Computed values

compound	space group	measured	method	remark	result
GaNi<sub>2</sub>Mn	P4/mmm	GaNi2Mn (L21, Fm-3m): density 8.13 g/cm³ (powder, X-ray density from cell 5.825 A, X-ray diffraction)	r²SCAN	-	mass per unit volume 8.334 g cm⁻³; ⟨d<sub>NN</sub>⟩ 2.523 Å; cell parameter a 3.837 Å; c lattice constant 3.276 Å; average Ni-site bond length (8 nearest neighbors) 2.523 Å
InAlPSb	P2221	-	LAK	doubtful: it includes the strain energy of another functional's geometry	ΔE<sub>f</sub> -0.35 eV atom⁻¹